Simulation summary

* Sc₆Co₂H(001) surface in P2₁/c, NSP calculation: r²SCAN γ_surf 1.22 J/m²